{"compound": "rock-salt BaO", "method": "HSEsol", "calculated energy band gap [eV]": 3.23, "measured": "band gap = 4.0 eV (rocksalt)"}
{"compound": "FeSi-type RuSi", "space_group": "P213", "system": "at 4.5 GPa", "method": "PET-OMat-S (machine-learned potential)", "cell volume per atom [Å³ per atom]": 13.0}
{"compound": "GeSiO4", "space_group": "Fmmm", "system": "at 4 GPa", "method": "r2SCAN", "effective mass of electrons [m_e]": 0.56}
{"compound": "Ga2ZnO4 spinel", "method": "PBEsol", "cell volume per atom [Å³ per atom]": 10.4}